At the r²SCAN+rVV10//rev-vdW-DF2 level, the CH$_3$CHNCH$_3$* → CH$_3$CNCH$_3$* + H* step on the (101) face of Al/Cu-terminated θ-CuAl$_2$ (remark: the same calculation in rev-vdW-DF2 missed its lab check) shows an activation barrier relative to the adsorbed reactant of 0.93 eV and a transition-state energy referenced to the vapor-phase reactant of -0.58 eV. According to r²SCAN, an O atom (bonded to 3 In and 1 Ga; 3.07 Å from the defect) at an O vacancy (charge 0; the missing O was bonded to 2 In and 1 Ga; nearest metals Ga at 1.6 Å, In at 1.9 Å, In at 2.6 Å, Ga at 3.1 Å and In at 3.6 Å) in amorphous oxide of In and Ga in the atomic ratio 2:1 (remark: such values missed their lab check; a learned potential made the glass) has a ¹⁷O quadrupolar coupling constant C_Q of 4.37 MHz and an electric field gradient asymmetry parameter of 0.77. At the r²SCAN ΔSCF on r²SCAN+rVV10 geometries level, a surface O atom (bonded to H and Hf, and to Hf of the adsorbate; 0.2 Å above the adsorbate-free surface's top heavy atom) beside intact adsorbed Hf(OtBu)4 on hydroxylated ($\bar{1}$11) surface of monoclinic HfO$_2$ with 2.3 terminal and 2.3 bridging OH groups per nm² (adsorbate coverage of 0.57 per nm²) (remark: its lab check passed, but had no case like this) shows an O 1s binding energy (referenced to the vacuum level of the adsorbate-free surface, calibrated to one measured line) of 536.80 eV, a ΔBE(O 1s) vs. the substrate peak of 1.60 eV, an O 1s initial-state shift vs. the substrate line of 0.60 eV and a final-state relaxation term in BE(O 1s) − BE(substrate O 1s) of 1.00 eV. According to r²SCAN on HSE06 geometries, the In–Fe complex (InGa–FeGa) in beta-gallium(III) oxide (charge +1, spin 2, on the Ga site with 6 O at a mean 2.00 Å and the Ga site with 6 O at a mean 2.00 Å, about C1 symmetry, nucleus: O with 3 Ga at 1.86 to 2.07 Å and 1 Fe at 2.10 Å, 2.1 Å from the atom with the most spin) (remark: the ground state is unsure; in a test radical the isotropic part was over 25% off the all-electron value) has a ¹⁷O isotropic hyperfine coupling constant of -14.7 MHz and an anisotropic part b of the ¹⁷O hyperfine interaction (A∥ = a$_{iso}$ + 2b) of -4.66 MHz. According to HSE06 on r²SCAN geometries, a Ga atom (bonded to 4 O; 3.59 Å from the defect) (the lower in coupling of 2 such) at an O vacancy holding one H (charge +1; as H on metal; the missing O was bonded to 3 Ga; nearest metals Ga at 1.9 Å, Ga at 2.1 Å, Ga at 2.4 Å, Ga at 3.4 Å and Ga at 3.6 Å) in amorphous oxide of In and Ga in the atomic ratio 1:5 (remark: such values missed their lab check; a learned potential made the glass; includes a lasting rearrangement of the glass; the sign means little, as η is near 1) has a ⁷¹Ga quadrupolar coupling constant C_Q of 19.8 MHz. According to r²SCAN on HSE06 geometries, an Os-on-Ti substitution (OsTi) in rutile titanium dioxide (charge +3, spin 1/2, about D2h symmetry, nucleus: O with 1 Os at 1.88 Å and 2 Ti at 2.07 to 2.09 Å, 1.88 Å from the atom with the most spin, mean of 4 alike) has an eQV_zz/h at the ¹⁷O nucleus of -2.15 MHz and a Voronoi atomic spin population ρ of 0.080 electrons. At the r²SCAN level, the (001) face of titanium digermanide (Fddd) (C54 structure, axes b < a < c, 17.5 Å slab, cut between atomic planes 2.19 Å apart, with Ti and Ge outermost on both sides, reconstructed in a cell of 5.04 × 8.63 Å, for the Ti atom 0.74 Å below the outermost atom) (remark: the slab may have begun to change phase, so it may depend on the thickness) shows a Bader effective charge Q of 1.22 e and a shortest Ti-Ge interatomic distance of 2.557 Å. According to GGA-PBEsol, a free-standing 2.11 nm diameter [100] nanowire of CoAl (Pm-3m) (88 atoms per repeat, as Al44Co44, in a competing spin state with moments of up to 1.41 μB that sum to 7.72 μB) has an energy per 88-atom cell relative to the spin state with moments of up to 1.41 μB summing to 9.74 μB of 0.002 eV. At the r²SCAN with HSE06 band edges level, interstitial Cl (Cl$_{i}$) in LiNbO3-type lithium tantalate (under the most favourable growth conditions for the dopant, Δμ_Cl = -1.2 eV relative to the elemental phase) (remark: a lower state may be missing; not checked against measurements) shows a defect formation energy at the valence band maximum (q = +2) of 0.85 eV. According to HSE06-D3(BJ)//r²SCAN+rVV10, the etch step *OH + *OH → *O + H2O(g) (H2O forming from OH and a neighbouring OH; once the site has reacted with 2 HF) on clean (1$\bar{1}$02) face of α-phase Al$_2$O$_3$ (supercell cross-section 1.22 nm²) (remark: not checked against measurements; a better way to the gas may need less; the product is barely a minimum) has a desorption energy of the gas-phase product of 2.33 eV. At the r²SCAN level, an O atom (bonded to 3 In; 3.80 Å from the defect) at an O vacancy holding one H (charge +1; as H on metal; the missing O was bonded to 1 In, 1 Ga and 1 Zn; nearest metals Ga at 1.8 Å, Zn at 2.0 Å, In at 2.2 Å, In at 3.3 Å and In at 3.7 Å) in a-In–Ga–Zn–O with cation ratio In:Ga:Zn = 10:1:1 (remark: such values missed their lab check; a learned potential made the glass; the structure isn't a minimum in HSE06) shows a ¹⁷O quadrupolar coupling constant C_Q of 4.38 MHz and an electric field gradient asymmetry parameter of 0.29. At the r²SCAN on HSE06 geometries level, the Y–F complex (YHf–FO) in hafnium silicate (I4$_1$/amd) (charge +1, spin 1/2, about Cs symmetry, nucleus: Si with 4 O at 1.60 to 1.69 Å, 1.69 Å from the atom with the most spin) shows a Voronoi atomic spin population ρ of -0.013 electrons. According to r²SCAN on r²SCAN+rVV10 geometries, an O atom (in Cl2MoO2; bonded to Mo; accepting an H bond from O) of reacted MoO2Cl2 (split into Cl2MoO (on O) and O (on Si)) on Si(111), with one OH on each top Si atom (coverage 0.87 per nm²) (remark: an idealized termination; other products may be lower) has a Bader charge on O in the ground state of -0.85 e. According to LDA, polar orthorhombic (Pca21) HfO2 with Sr on 3.12% of the cation sites and W on 3.12% of the cation sites (stress-free, one quasi-random Hf30SrWO64 cell) (remark: not checked against measurements) has a K$_{VRH}$ of 225 GPa and a G$_{VRH}$ of 113 GPa. At the rev-vdW-DF2 level, Si3H8 adsorbed on Si-terminated CoSi2(111) precovered with 3.4 (EtCp) per nm² (1.49 nm² cell) (remark: this method missed its lab check on clean surfaces; the layer has a lower arrangement that the search missed) shows an E$_{ads}$ (negative if bound) of -0.45 eV. At the r²SCAN+rVV10 level, F at the coincidence interface of Cu(111) with two sheets of graphene (most stable interstitial site, one solute atom per 0.66 nm², matched at 12:13 surface cells, rotated by 16.1°, graphene strained by -1.5% and -1.5%) (remark: not checked against measurements; an idealized interface, with no sites tried inside the graphene) shows a solute binding energy relative to a substitutional site in bulk Cu, negative if bound of -2.08 eV. At the PBEsol (partly with r²SCAN force constants) + T-matrix and Boltzmann transport level, a B-on-O substitution (BO) in wurtzite beryllium oxide (P6$_3$mc) (-3 charge state, 1 × 10²⁰ defects per cm³, excluding phonon scattering by free carriers) (remark: the same calculation in r2SCAN missed its lab check on dopants that give free carriers) shows an average inverse relaxation time for phonon-defect scattering at 3 THz (mass term only) of 0.017 ns⁻¹, an average inverse relaxation time for phonon-defect scattering at 4 THz (mass term only) of 0.053 ns⁻¹, an average inverse relaxation time for phonon-defect scattering at 6 THz (mass term only) of 0.27 ns⁻¹, an average inverse relaxation time for phonon-defect scattering at 8 THz (mass term only) of 0.89 ns⁻¹, an average inverse relaxation time for phonon-defect scattering at 12 THz (mass term only) of 7.5 ns⁻¹ and an average inverse relaxation time for phonon-defect scattering at 16 THz (mass term only) of 11 ns⁻¹. At the PBEsol on HSE06 geometries level, a Co-on-Ga substitution (CoGa) in cubic gallium arsenide (charge -1, spin 3/2, about Td symmetry, nucleus: Ga with 4 As at 2.43 to 2.46 Å, 3.98 Å from the atom with the most spin, mean of 12 alike) shows a Voronoi atomic spin population ρ of 0.015 electrons. At the GGA-PBEsol level, La,H-codoped t-ZrO$_2$ (P42/nmc) with 6.25% La on the cation sublattice and 3.12% H on the anion sublattice (fully relaxed, single Zr$_{30}$La$_2$O$_{62}$H$_2$ SQS) (remark: the same calculation in r2SCAN+rVV10 missed its lab check) shows an energy relative to the polar orthorhombic Pca2_1 phase of 20.8 meV per formula unit. According to r²SCAN, an O atom (bonded to 4 In; 2.48 Å from the defect) at an O vacancy (charge +2; the missing O was bonded to 3 In; nearest metals In at 1.9 Å, In at 2.0 Å, In at 2.2 Å, In at 3.7 Å and In at 3.9 Å) in amorphous In-Zn oxide (In:Zn = 5:1) (remark: not checked against measurements; a learned potential made the glass; without the cell's charged background, about 0.2 eV higher per unit of positive charge; with the core hole its sign may differ) has an O 1s XPS binding energy shift (initial-state approximation) referenced to the mean of all O sites in the defect-free film of 0.45 eV and an initial-state O 1s core-level binding energy shift relative to the same atom in the defect-free structure of 0.45 eV. At the r²SCAN+rVV10 level, a surface Si atom (bonded to H, Si and 2 Ge; 1.6 Å below the adsorbate-free surface's top heavy atom) beside reacted SiHMe3 (split into C3H10OSi (with OH from the slab, with no bond to the surface) and H (on Si)) on Si$_{0.5}$Ge$_{0.5}$(100) with Si–OH and Ge–H on every dimer, alternating sides along the dimer row (adsorbate coverage of 0.82 per nm²) (remark: one random arrangement of the alloy; other products may be lower) shows a length of the Si–H bond of 1.49 Å, a d(Si–Si) of 2.36 Å, a minimum bond distance r$_{min}$(Si–Ge) of 2.40 Å and a Si-Ge bond length (max) of 2.44 Å. At the r²SCAN+rVV10 level, the band of the Si-O stretch of OH bonded to Si (mixed with the bend of OH bonded to Si; the lower in wavenumber of 2 such; one mode per cell) at the reacting site after the step O-HfCl2(OH)* + H2O → O-HfCl(OH)2* + HCl (earlier: HfCl4 binds at O-H and loses Cl as HCl, then H2O replaces the grafted group's Cl with OH, releasing HCl) on α-cristobalite SiO2(101) with 4.9 single silanols per nm² (1.6 nm² cell) (remark: the product may have lower forms) shows an average interatomic distance in the bonds that stretch of 1.614 Å, a longitudinal interatomic force constant (Cartesian IFC) of the bond of 28.0 eV/Å² and a fraction of the band's vibrational character from the assigned motion of 46 %. At the DD-r²SCAN level, the Sc–Al complex (ScSi–AlSi) in 4H-silicon carbide (lowest formation energy configuration for each q) (remark: the spin is unsure; not checked against measurements) shows a lowest principal value of the force dipole tensor at defect charge q = 0 (positive when it dilates the crystal) of 12.0 eV, a second-largest principal component of the elastic dipole tensor for charge state 0 (positive if the defect expands the lattice) of 21.1 eV and a highest principal component of the elastic dipole tensor, P$_{max}$ (charge state 0, positive for expansion of the host) of 21.2 eV. According to RPBE//r²SCAN+rVV10, the reaction O-H* + Si2H6 → O-SiH3* + SiH4 (first ligand exchange) on OH-covered a-InGaZnO$_4$ with 6.9 OH sites per nm² (slab area 1.16 nm² per cell) (remark: r2SCAN+rVV10 missed its lab check on barriers; one patch of a glass that a learned potential made) has an E$_a$ (from the adsorbed state) of 1.40 eV, a saddle-point energy relative to the reactant asymptote of 1.63 eV, a reverse barrier height measured from the adsorbed product state of 2.09 eV and an overall E$_a$ (max. rise from any state to a later state, incl. desorption) of 1.63 eV. According to rev-vdW-DF2, ZrSSe on ZrSe$_2$ with the Se plane at the interface (Se-Zr-S upward), AbC AbC stacking (stacking written from the bottom layer up, anion sites capitalized, lattice mismatch fully accommodated by strain) (remark: not checked against measurements; sensitive to the choice of valence shells) has an interlayer distance between facing atomic planes of 2.963 Å. According to r²SCAN, tungsten carbide (P$\bar{6}$m2) (WC prototype, uniaxial deformation normal to the (0001) plane, zero transverse strain) (remark: past the first instability in r2SCAN) has an interatomic distance of the most elongated W-C neighbor pair at 15% strain in tension of 2.342 Å, an interatomic distance of the most elongated W-C neighbor pair at 18% strain in tension of 2.372 Å, an interatomic distance of the most elongated W-C neighbor pair at 21% strain in tension of 2.402 Å, an interatomic distance of the most elongated W-C neighbor pair at 24% strain in tension of 2.432 Å, an interatomic distance of the most elongated W-C neighbor pair at 27% strain in tension of 2.463 Å and an interatomic distance of the most elongated W-C neighbor pair at 30% strain in tension of 2.495 Å. At the RPBE level, a single tin atom on the (111) face of platinum (remark: the same calculation in r2SCAN+rVV10 missed its lab check on barriers) shows a hopping diffusion barrier E$_{hop}$ along the lowest-barrier direction of 0.161 eV. At the B3LYP-D4/C-PCM level, the aqueous cleavage of the Si-O bond of Si(OH)3-OH by HF2⁻ (2 further explicit waters, etchant at 1 mol/L, associative path) (remark: this method missed its lab check) shows a ΔG at 25 °C from the lower to the upper of the two points defining the ωB97M-V barrier of 48.2 kJ/mol. According to r²SCAN+rVV10 on rescaled r²SCAN geometries, C interstitial migration in TiRu (Pm$\bar{3}$m) (remark: not checked against measurements) has a 3D migration energy barrier E$_m$ without zero-point correction of 1.82 eV and an E$_m$ for 3D diffusion (incl. r2SCAN ZPE) of 1.78 eV. At the LAK on r²SCAN geometries level, an In atom (bonded to 5 O; 3.30 Å from the defect) at an O vacancy holding two H (charge 0; as two H on metals; the missing O was bonded to 3 Ga; nearest metals Ga at 1.6 Å, Ga at 2.1 Å, Ga at 2.4 Å, In at 3.3 Å and Ga at 3.4 Å) in amorphous oxide of In and Ga in the atomic ratio 1:1 (remark: such values missed their lab check, which had only other elements; a learned potential made the glass; includes a lasting rearrangement of the glass) shows a nuclear quadrupole interaction constant C_Q(¹¹⁵In) of -169 MHz. According to r²SCAN on HSE06 geometries, F on O's site next to Nb on Zr's site in monoclinic ZrO2 (P21/c) (charge +1, spin 1/2, on the O site with 3 Zr at a mean 2.09 Å, about C1 symmetry, nucleus: O with 1 Nb at 2.08 Å and 3 Zr at 2.19 to 2.29 Å, 2.08 Å from the atom with the most spin) has an eQV_zz/h at the ¹⁷O nucleus of -1.66 MHz and a Voronoi atomic spin population ρ of 0.031 electrons. According to LAK ΔSCF on r²SCAN geometries, a Ga atom (with a share of the trapped electrons; neighbours O at 1.90, 1.94 and 1.95 Å; H at 2.07 Å; nearest metal Ga at 2.57 Å; 1.61 Å from the defect) at an O vacancy holding one H (charge -1; as H on metal; the missing O was bonded to 3 Ga; nearest metals Ga at 1.6 Å, Ga at 1.7 Å, Ga at 2.2 Å, Ga at 3.2 Å and Ga at 3.3 Å) in amorphous Ga-Zn oxide (Ga:Zn = 5:1) (remark: not checked against measurements; a learned potential made the glass; metals trap two of the electrons; without the cell's charged background, about 0.2 eV higher per unit of positive charge) has a XPS chemical shift ΔE$_b$ of the Ga 2p level relative to its mean in the defect-free film of -0.28 eV.